Simulation summary

When O interstitial near the amorphous Al2O3/amorphous InGa3Zn2O8 interface (6.9 Å inside a-InGa3Zn2O8 from interface 2, coordinated by 2 O (q = +2) or by 1 Ga and 2 In (q = -2)) is calculated with HSE06 (remark: one site in one model; this method missed its lab check; includes rebonding), the vertical defect level above the valence band edge of amorphous InGa3Zn2O8, charge state +1 to 0 is 3.68 eV, the structural relaxation energy after vertical charging, q = +1 to q = 0 is 2.12 eV and the configuration-coordinate difference ΔQ between the +1 and 0 charge states is 16.1 amu^½ Å.